When a slab model of the orthorhombic Pca21 Hf0.5Zr0.5O2 (011) surface (free-standing, 12 cation layers) (polar axis along c, alternating Hf and Zr planes, 3 H2O adsorbed on each surface and 1 H⁺ transferred from the positive to the negative surface per 37 Å² cell) is calculated with r²SCAN+rVV10 (remark: not checked against measurements), the deviation of the cation interplanar spacing d_1,2 from its bulk value (planes indexed from the surface with positive polarization charge) is -8.7 %, the deviation of the cation interplanar spacing d_2,3 from its bulk value (planes indexed from the surface with positive polarization charge) is 2.0 %, the deviation of the cation interplanar spacing d_3,4 from its bulk value (planes indexed from the surface with positive polarization charge) is -1.4 % and the deviation of the cation interplanar spacing d_5,6 from its bulk value (planes indexed from the surface with positive polarization charge) is -0.4 %.
When HfO2 (polar orthorhombic Pca2₁) doped with Sr on 6.25% of the cation sublattice and charge-balanced by vacancies on 3.12% of O sites ((111)-oriented film at 0% epitaxial strain, biaxial, one Hf30Sr2O62 special quasirandom structure, uniform switching in which polar layers become spacers and vice versa) is calculated with LDA (remark: the same calculation in r2SCAN+rVV10 missed its lab check; real films switch at far lower fields), the Ec,int from the path's maximum slope, forward direction is 7.4 MV/cm and the intrinsic coercive field from the maximum slope of the switching path, backward is 4.2 MV/cm.